monoclinic KNb$_{8}$O$_{14}$ (C2/m)
functional: DFT (r2SCAN)
magnetic moment: 0.00 μB per atom

cubic AgHf$_{6}$Hg (Pm$\bar{3}$), neutral missing Hg atom
functional: r2SCAN+rVV10
change of the net moment by a vacancy: 0.00 μB

rhombohedral Au$_{7}$Hg(0001) slab (R$\bar{3}$m)
functional: DFT (r2SCAN)
work function: 4.48 eV

CaMgSnSiP4 (Pc)
functional: DFT (r2SCAN)
formation energy: -0.56 eV per atom